Calculated properties

TiN (titanium nitride) (space group Fm-3m, #225), densely packed B-step with triangular microfacets on the Ti termination of the (111) surface, single-layer height, without reconstruction by DFT-PBEsol (remark: the same calculation in r2SCAN+rVV10 missed its lab check; the unreconstructed terrace may be unstable against steps) -> isolated-ledge energy per unit length extrapolated from vicinal surfaces with 6.0–13.8 Å wide terraces -184.9 meV/Å